DFT results

## HgNi in Pm-3m, under biaxial strain of -0.75% in the (001) plane
DFT (r2SCAN) results
lowest q = 0 optical phonon frequency ν_opt (minus sign if imaginary): 174.8 cm-1

## HfZr3Cu2 in P4mm
DFT (r2SCAN) results
lowest q = 0 optical phonon frequency ν_opt (minus sign if imaginary): 68.16 cm-1